Simulation summary

| Formula | Space group | Functional | Remark | ΔE_mix vs. Fm-3m PbS and Fm-3m CdS [meV atom⁻¹] |
|---|---|---|---|---|
| CdPbS2 | P4/mmm | LDA | doubtful: it includes the strain energy of another functional's geometry | 75.36 |